Formula & Symmetry & Case & Functional & Remark & Result \\
\hline
rhombohedral AlGaPAs & R3m, no. 160 & uniaxially strained by -3% along [0001] & r2SCAN & without LO-TO splitting & highest optical phonon frequency at Γ 453 cm⁻¹ \\
rhombohedral BiZn$_3$Ca$_3$P$_2$H$_3$ & R3, no. 146 & - & M11-L & - & reciprocal of the direction-averaged inverse hole effective mass 0.517 m₀ \\
Ta3NbAs4P4 & P1 & - & PBEsol & - & speed of sound (shear waves, polycrystal) 3.472 km/s; θ$_D$^el 447.6 K \\
monoclinic RuLiO$_3$ & P2$_1$/m, no. 11 & - & MACE-MPA-0 (machine-learned potential) & doubtful: it relaxed to a cell whose proportions differ from the given one's by over 8% & lowest optical-branch frequency at the BZ center (negative for an imaginary mode) 63.37 cm⁻¹ \\
Zn2SiGeN4 & Pc & - & r2SCAN & - & static dielectric constant 9.6 \\
CsAlS2 & C2/c & +2.4% uniaxial strain along [010], other dimensions held & r2SCAN & without LO-TO splitting & highest optical phonon frequency at Γ 524 cm⁻¹ \\
tetragonal AlPd$_5$ & P4/mmm, no. 123 & - & PET-OMAD-S (machine-learned potential) & - & formation energy from the elements -0.40 eV per atom \\
orthorhombic MoB & - & -0.5% (010) biaxial strain & HSE06 & - & mean density of states in a window of roughly ±0.2 eV centred on E$_F$ 0.343 states/eV per atom; Fermi-surface average of v$_F$ 7.478 10⁵ m/s; E$_{strained}$ − E$_{unstrained}$ 0.986 meV atom⁻¹; average in-plane stress (tensile positive) -3.109 GPa \\
Sn3Pb2Si3 & P3m1 & - & HSE06 & - & compression modulus 50 GPa \\
monoclinic TiHfCa$_2$Sb$_4$ & P2/m, no. 10 & - & PBEsol & - & mean density of states in a window of roughly ±0.2 eV centred on E$_F$ 0.298 states/eV per atom; Hill shear modulus 29.99 GPa; polycrystalline Young's modulus (Hill) 77.22 GPa; VRH Poisson's ratio 0.287; polycrystalline longitudinal sound velocity 3.991 km/s; speed of sound (shear waves, polycrystal) 2.181 km/s \\
tetragonal V$_3$ZrTi$_4$Ge$_4$ & I$\bar{4}$2m, no. 121 & - & PBEsol & doubtful & mixing enthalpy with respect to P4/nmm TiVGe and P4/nmm TiZrGe 32.76 meV atom⁻¹ \\
trigonal Ag$_5$ZrO$_3$ & P31m, no. 157 & - & optB88-vdW+SOC & - & mean density of states in a window of roughly ±0.2 eV centred on E$_F$ 0.154 states/eV per atom \\